Task: estimate the TASK result for an O vacancy near the interface of amorphous SiO2 on amorphous InGaZnO4 (2.2 Å into the amorphous InGaZnO4 from interface 1, at a site bonded to 1 Ga + 1 In + 1 Zn) (remark: one site in one model; shallow levels aren't counted; a lower structure may be missing).
Answer: preferred charge state for a Fermi level at the valence band top of amorphous InGaZnO4 2 e and most stable charge state when EF lies at the CBM of a-InGaZnO4 0.00 e

Task: estimate the TASK result for a Ga vacancy with added H near the interface of amorphous Al2O3 on amorphous InGaZnO4 (2.2 Å into the amorphous InGaZnO4 from interface 1) (remark: one site in one model; shallow levels aren't counted; the passivant doesn't stay bonded at the defect; includes a wider rearrangement of the stack; its depth differs with its charge).
Answer: preferred charge state for a Fermi level at the valence band top of amorphous InGaZnO4 2 e and most stable charge state when EF lies at the CBM of a-InGaZnO4 -2 e